| Crystal | Space group | System | Method | Result |
|---|---|---|---|---|
| WTi2VO8 | Pm | - | LDA+U | density of electronic states g(E) within roughly 0.4 eV on either side of the Fermi level 0.164 states/eV per atom; DOS spin polarization near E_F 19.75 %; largest on-site spin moment 1.736 μ_B |
| Au4InAgSn6 | No. 156 | - | rSCAN | density of electronic states g(E) within roughly 0.4 eV on either side of the Fermi level 0.407 states/eV per atom |
| RuCoPt2Si8 | P2/m | - | DFT-PBE | density of electronic states g(E) within roughly 0.4 eV on either side of the Fermi level 0.270 states/eV per atom |
| As2ScB3N6 | No. 156 | in the As2AlB3N6 lattice | GFN1-xTB (tight binding) | density of electronic states g(E) within roughly 0.4 eV on either side of the Fermi level 0.409 states/eV per atom |
| HfZrTi2N2 | P21 | - | DFT (LDA) | density of electronic states g(E) within roughly 0.4 eV on either side of the Fermi level 0.538 states/eV per atom |
| Y2Pd8GaAl | No. 65 | - | DFT-r2SCAN | density of electronic states g(E) within roughly 0.4 eV on either side of the Fermi level 0.342 states/eV per atom |
| Ge3Bi2Te6 | No. 160 | biaxially strained by +1% in the (0001) plane | DFT (LDA) | density of electronic states g(E) within roughly 0.4 eV on either side of the Fermi level 0.243 states/eV per atom; strain energy 1.313 meV/atom; average in-plane stress (tensile positive) 0.755 GPa |
| HfTiV2O8 | No. 35 | biaxially strained by +1% in the (010) plane | DFT-r2SCAN | density of electronic states g(E) within roughly 0.4 eV on either side of the Fermi level 0.250 states/eV per atom; DOS spin polarization near E_F 99.57 %; largest on-site spin moment 1.102 μ_B; strain energy 10.06 meV/atom; average in-plane stress (tensile positive) 5.333 GPa |